Benchmark for Cs2Hg3Se4 (Ibam)

Band gap. Calculations give 2.61 eV with G0W0 with spin-orbit coupling, 1.22 eV with DFT (PBE), 2.76 eV with DD-RSH-CAM with spin-orbit coupling, 1.76 eV with r2SCAN+rVV10, 2.65 eV with an optimally tuned hybrid with spin-orbit coupling and 2.27 eV with hybrid DFT (HSE06). Experiment gives 2.6 eV and 2.1 eV.

Density. Calculations give 6.81 g/cm³ with r2SCAN+rVV10 and 6.28 g/cm³ with DFT (PBE). In the lab it is 6.83 g/cm³ (orthorhombic, X-ray density).